First-principles data

crystal  symmetry  case  functional  remark  dissociation barrier of adsorbed O2 (RPBE) [eV]  transition-state energy ETS for dissociative adsorption of O2 with the RPBE functional [eV]
rock-salt NbC  Fm-3m  (100) surface  RPBE  on (100), next to Nb  0.28  -1.36